Ni⁻ + O channel of DEA to gaseous NiO by r²SCAN-D4//ωB97X-D3(BJ) (remark: not checked against measurements; the double hybrid and the other functionals disagree) → thermochemical threshold energy at 0 K 3.31 eV
gas-phase ion-pair formation e⁻ + nHexNH2 → CH3CH2CH2CH2CH2CH2⁺ (rearranged) + NH2⁻ + e⁻, parent molecule: hexylamine by B2GP-PLYP-D3(BJ)//ωB97X-D3(BJ) (remark: not checked against measurements) → thermochemical threshold energy at 0 K 9.72 eV
Cl⁻ production by DEA to gas-phase RuCl2(NH2) with RuCl(NH2) as the neutral fragment by ωB97M-V//ωB97X-D3(BJ) (remark: not checked against measurements) → thermochemical threshold energy at 0 K -0.51 eV
the gas-phase dissociative ionization e⁻ + InH3(NH3) → InH3⁺ (as loosely held pieces) + NH3 + 2 e⁻ by ωB97M-V//ωB97X-D3(BJ) (remark: not checked against measurements) → thermochemical threshold energy at 0 K 10.36 eV
gas-phase dipolar dissociation e⁻ + Cu(O2CH) → Cu⁺ + O2CH⁻ + e⁻ by r²SCAN-D4//ωB97X-D3(BJ) (remark: not checked against measurements) → thermochemical threshold energy at 0 K 8.39 eV
the gas-phase dissociative electron attachment e⁻ + NHtBu → tBu + NH⁻, parent molecule: tert-butylaminyl radical by PBE0-D3(BJ)//ωB97X-D3(BJ) (remark: not checked against measurements) → thermochemical threshold energy at 0 K 2.97 eV
gas-phase dissociative electron attachment e⁻ + BMe2(NH2) → BMe2⁻ + NH2 by ωB97M-V//ωB97X-D3(BJ) (remark: not checked against measurements) → thermochemical threshold energy at 0 K 5.82 eV
gas-phase dissociative electron attachment e⁻ + AsPhCl2 → AsPhCl⁻ + Cl by B2GP-PLYP-D3(BJ)//ωB97X-D3(BJ) (remark: not checked against measurements) → thermochemical threshold energy at 0 K 1.52 eV
the gas-phase dissociative electron attachment e⁻ + GaMe2(NiPr2) → GaMe(NiPr2)⁻ + CH3 by ωB97M-V//ωB97X-D3(BJ) (remark: not checked against measurements) → thermochemical threshold energy at 0 K 2.02 eV
gas-phase dissociative electron attachment e⁻ + C2H3F → CH2=CF⁻ + H, parent molecule: fluoroethylene by ωB97M-V//ωB97X-D3(BJ) (remark: not checked against measurements) → thermochemical threshold energy at 0 K 3.22 eV
electron-attachment-induced NH3 loss from gas-phase NbF5(NH3) giving NbF5⁻ by r²SCAN-D4//ωB97X-D3(BJ) (remark: not checked against measurements) → thermochemical threshold energy at 0 K -0.37 eV
the gas-phase dissociative ionization e⁻ + SiCl(NMe2)3 → SiCl(NMe2)2⁺ + NMe2 + 2 e⁻ by ωB97M-V//ωB97X-D3(BJ) (remark: not checked against measurements) → thermochemical threshold energy at 0 K 9.96 eV